DFT results

| Crystal | Case | Method | Remark | (+6/0) charge transition level above the VBM of amorphous InGa3Zn2O8 [eV] |
|---|---|---|---|---|
| V_O with 2 N substituting for 2 adjacent O, near the amorphous HfO2/amorphous InGa3Zn2O8 interface | depth in a-InGa3Zn2O8 = 0.7 Å, relative to interface 1 | TASK | one site in one model; the glass itself may hold the carrier; involves a charge at which two N have bonded as N2 or its anion; the defect moves or rebonds away from this site; a nearby site is lower; a lower state of another sort isn't counted; includes a wider rearrangement of the stack; the same calculation in HSE06 missed its lab check | 1.72 |
| substitutional carbon (C_O) near the interface in an amorphous Al2O3-on-InGa3Zn2O8 stack, both layers amorphous | depth in a-InGa3Zn2O8 = 1.0 Å, relative to interface 1 | HISS | one site in one model; the glass itself may hold the carrier; includes a wider rearrangement of the stack; an unsure charge correction; the same calculation in HSE06 missed its lab check | 3.62 |